Computed values

According to revTPSS, Mg$_\text{Ag}$ (q = 0) (site 2 of 5) in MgAg$_{12}$Sn$_{3}$ (#123) (32-atom cell) has a density of states within about 0.4 eV of the Fermi level of 0.299 states/eV per atom.
At the MS0 level, Ni$_\text{Pt}$ in BaTiPt (#129) (1 in 8) shows a density of states within about 0.4 eV of the Fermi level of 1.071 states/eV per atom.